Calculated properties

Q: What does r2SCAN+rVV10 give for Cs2CaCdBr6 (space group P-3m1)?
A: The electrons per atom (filled shells, Cs 5p) is 6.0, the band centre from the valence band top (filled shells, Cs 5p) is -6.60 eV, the electrons per atom (filled shells, Cd 4d) is 10, the band centre from the valence band top (filled shells, Cd 4d) is -7.01 eV, the electrons per atom (filled shells, Br 4p) is 5.7 and the band centre from the valence band top (filled shells, Br 4p) is -1.12 eV.

Task: estimate the DFT-r2SCAN result for ZrRhGe (space group P-62m).
Answer: energy of formation -0.92 eV/atom